Computed values

- A15 V3Sn, Re_{V} defect, on 1 of 24 sublattice sites: r²SCAN substitution energy -0.31 eV